{"formula": "HfO2", "sg": "Pca21", "case": "Ti on Hf's site", "xc": "r2SCAN with HSE06 band edges", "remark": "further charges may be stable", "N_unpaired (q = +2)": 0.00, "N_unpaired (q = 0)": 0.00, "N_unpaired (q = -1)": 1, "N_unpaired (q = -2)": 2}
{"formula": "Sr₃Ga₂O₆", "sg": "I4/mmm, tetragonal", "case": "point defect Gaᵢ", "xc": "DD-RSH-CAM", "(1+/3+) charge transition level above the VBM [eV]": 3.87, "(1+/3+) charge transition level below the CBM [eV]": 0.46}
{"formula": "anti-Th3P4-type Y₄Sb₃", "case": "(100) slab, Sb-terminated, with 2 Y beneath and, on the other side, terminated by 2 Y, with 2 Sb beneath", "xc": "r2SCAN+rVV10", "average surface energy [J/m^2]": 1.08, "mean direction-averaged surface stress (tensile positive) [N/m]": 0.6}
{"formula": "Sr₃B₂S₆", "sg": "C2/c, monoclinic", "case": "(110) slab, Sr-terminated, with S beneath, from the bulk band edges", "xc": "r2SCAN", "E_vac − E_VBM [eV]": 4.55}
{"formula": "Bi₃ScSe₆", "sg": "P2₁/m, monoclinic", "case": "(100) slab, BiSe-terminated, with Se beneath, from the bulk band edges", "xc": "HSE06", "E_vac − E_VBM [eV]": 4.84}
{"formula": "GaGeTe (gallium germanium telluride)", "sg": "R3̄m, rhombohedral", "case": "(0001) slab, Te-terminated, with Ga beneath", "xc": "r2SCAN+rVV10", "outward shift δz of outer Te atoms with respect to mid-slab [angstrom]": 0.00}
{"formula": "orthorhombic lithium superoxide", "case": "(101) slab, O-terminated, with Li beneath, from the bulk band edges", "xc": "r2SCAN", "electron affinity [eV]": 4.48}
{"formula": "CoSbS", "sg": "P213", "case": "(110) surface, ending in CoSbS over Co, from the bulk band edges", "xc": "HSE06", "electron affinity [eV]": 4.57}